DFT results

chalcopyrite LiInTe₂, under biaxial strain of +1.6% in the (110) plane / r²SCAN+D3(BJ) / mean atomic volume 33.2 Å^3/atom
TaVAu₁₀ (space group Imm2, #44) / PBEsol+DMFT (remark: not the ground state) / largest long-lived d-shell local moment in the paramagnetic state 2.515 μ_B / maximum instantaneous local moment of a d shell 2.952 μ_B
Li2O (space group Pnma), +1.2% biaxial strain in the (001) plane / r²SCAN / energy relative to the unstrained structure 1.284 meV/atom / average in-plane stress (σ_xx + σ_yy)/2 (tensile > 0) 2.215 GPa
YHf2TaO8 (space group I-4m2) / GAM (remark: doubtful: it includes the strain energy of another functional's geometry) / formation energy -2.61 eV/atom